Calculated properties

## initially clean asymmetric-dimer Si(100)-p(2×2) with Cl added to a coverage of 6.8 × 10¹⁴ atoms/cm², recoil ejection of SiCl from the surface, SiCl group with 3 Si–Si bonds to the solid and its Si at 1.94 Å below the outermost atom, launched as a whole along the outward normal, 1.18 nm² surface cell, T = 0 K
DFT (r2SCAN) results
remark: on a coarse k-mesh that may miss the band edges
calculated bandgap (Eg) of the slab model before recoil momentum is imparted: 1.53 eV

## α-quartz SiO2(0001) with 9.7 geminal silanols per nm², recoil ejection of H from the surface, outermost H atom with 1 H-O bond to the surface, recoil along the outward surface normal, 1.44 nm² cell, 0 K
DFT (r2SCAN) results
remark: on a coarse k-mesh that may miss the band edges
calculated bandgap (Eg) of the slab model before recoil momentum is imparted: 6.52 eV

## Si0.5Ge0.5(100)-(2×1), with one H on each dimer atom, then modified (H replaced by F: 0.8 per nm²), recoil ejection of F from the surface, F recoil perpendicular to and away from the surface, site 0.06 Å below the outermost atom, 1 F–Si surface bond, cell area 1.22 nm², 0 K
DFT (r2SCAN) results
remark: on a coarse k-mesh that may miss the band edges
calculated bandgap (Eg) of the slab model before recoil momentum is imparted: 1.64 eV